Computed values

| Compound | Space group | Case | Method | Result | expt. |
|---|---|---|---|---|---|
| Eu8Cl15F | P21/m | - | r²SCAN+rVV10 | density 5.15 g/cm³; energy above competing phases 13 meV/atom; cohesive energy 4.57 eV/atom | - |
| TaCo3Si2 | P6/mmm | - | DFT-r2SCAN | density 9.60 g/cm³; energy above competing phases 185 meV/atom; cohesive energy 5.57 eV/atom; states at Fermi level 0.62 per eV per atom | - |
| RbTa(BO3)2 | R-3c | - | DFT-r2SCAN | density 4.84 g/cm³; energy above competing phases 11 meV/atom; cohesive energy 6.58 eV/atom | - |
| Bi2MnS4 | P-1 | - | DFT-PBE | density 5.85 g/cm³; energy above competing phases 16 meV/atom; cohesive energy 3.45 eV/atom | - |
| α-KHF2 | - | - | DFT-r2SCAN | density 2.45 g/cm³; energy above competing phases -53 meV/atom; cohesive energy 3.66 eV/atom | density 2.37 g/cm³ |
| NaMgPtH6 | F-43m | - | DFT-r2SCAN | density 5.18 g/cm³; cohesive energy 2.74 eV/atom; states at Fermi level 0.19 per eV per atom | - |
| TaNbS4 | R3m | - | r²SCAN+rVV10 | density 5.65 g/cm³; energy above competing phases 2 meV/atom; states at Fermi level 0.58 per eV per atom | - |
| LiMgPtP | P63mc | - | DFT-PBE | density 6.86 g/cm³; energy above competing phases 138 meV/atom; cohesive energy 3.68 eV/atom; states at Fermi level 0.11 per eV per atom | - |
| BaCrCl4 | I4/mcm | - | r²SCAN+U+rVV10 | density 3.27 g/cm³; energy above competing phases 40 meV/atom | - |
| FeSi | F-43m | spin polarisation off | DFT-r2SCAN | density 4.23 g/cm³; cohesive energy 3.59 eV/atom | FeSi (P213): density 6.1 g/cm³ (300 K) |
| Ba2Zn2Pt2F3 | P4/nmm | - | DFT-r2SCAN | density 8.20 g/cm³; energy above competing phases 79 meV/atom; cohesive energy 4.68 eV/atom; states at Fermi level 0.25 per eV per atom | - |
| LaBe2H7 | C2/m | - | DFT-r2SCAN | density 3.14 g/cm³; energy above competing phases -13 meV/atom; cohesive energy 3.13 eV/atom | - |
| WTe2 | R3m | - | r²SCAN+D4 | density 9.30 g/cm³; energy above competing phases 35 meV/atom | WTe2 (orthorhombic, Pmn21): density 9.44 g/cm³ |
| KZnSb | P213 | - | DFT-r2SCAN | density 3.95 g/cm³; energy above competing phases 107 meV/atom; cohesive energy 2.04 eV/atom | - |
| Eu2IF3 | P63/mmc | - | r²SCAN+rVV10 | density 6.97 g/cm³; energy above competing phases 22 meV/atom; cohesive energy 5.07 eV/atom | - |
| ThOsI | P4/nmm | - | r²SCAN+rVV10 | density 10.42 g/cm³; cohesive energy 6.05 eV/atom; states at Fermi level 0.521 per eV per atom | - |
| Ca2Ni5O12 | P-1 | - | r²SCAN+U | density 4.40 g/cm³ | - |
| Ta5WPt2 | P-4m2 | - | DFT-PBE | density 17.81 g/cm³; cohesive energy 7.86 eV/atom; states at Fermi level 1.24 per eV per atom | - |
| LiThON | Pnma | - | DFT-r2SCAN | density 7.61 g/cm³; energy above competing phases 17 meV/atom; cohesive energy 6.10 eV/atom | - |
| H2TeO4 | P21/c | - | r²SCAN+rVV10 | density 4.96 g/cm³; energy above competing phases -2 meV/atom; cohesive energy 3.70 eV/atom | - |
| Li13N3S2 | Amm2 | - | r²SCAN+rVV10 | density 1.69 g/cm³; energy above competing phases 49 meV/atom; cohesive energy 3.07 eV/atom | - |
| Ba3GaSnH5 | R3m | - | DFT-r2SCAN | density 4.47 g/cm³; energy above competing phases 29 meV/atom; cohesive energy 2.99 eV/atom | - |
| Sr5La2V2O11 | I4/mmm | - | r²SCAN+U | density 5.52 g/cm³; energy above competing phases 28 meV/atom | - |
| Mg4PdPt | I4/mcm | - | DFT-PBE | density 5.60 g/cm³; energy above competing phases 46 meV/atom; cohesive energy 3.13 eV/atom; states at Fermi level 0.35 per eV per atom | - |
| NiSnWO6 | P312 | - | r²SCAN+U | density 7.40 g/cm³; energy above competing phases 191 meV/atom | - |
| Li2HfVO4 | P-1 | - | DFT-r2SCAN | density 6.64 g/cm³; energy above competing phases 21 meV/atom; cohesive energy 6.01 eV/atom | - |
| FeO(OH) | R3m | - | DFT-r2SCAN | density 4.06 g/cm³; energy above competing phases 69 meV/atom; cohesive energy 4.55 eV/atom | FeO(OH) (goethite (α), Pnma): density 4.27 g/cm³ |
| AuVCl6 | P-1 | - | r²SCAN+rVV10 | density 4.22 g/cm³; energy above competing phases 47 meV/atom; cohesive energy 3.10 eV/atom | - |
| Au2IBr | P-421m | - | r²SCAN+rVV10 | density 8.46 g/cm³; energy above competing phases 6 meV/atom; cohesive energy 2.71 eV/atom | - |
| C14 MgIr2 | - | - | DFT-PBE | density 13.70 g/cm³; energy above competing phases 19 meV/atom; cohesive energy 5.67 eV/atom; states at Fermi level 0.80 per eV per atom | - |
| ScNiAs | P63/mmc | - | DFT-r2SCAN | density 6.25 g/cm³; energy above competing phases 33 meV/atom; cohesive energy 4.91 eV/atom; states at Fermi level 0.30 per eV per atom | - |
| CsGaSnTe4 | P2 | - | r²SCAN+rVV10 | density 4.73 g/cm³; energy above competing phases 85 meV/atom; cohesive energy 2.98 eV/atom | - |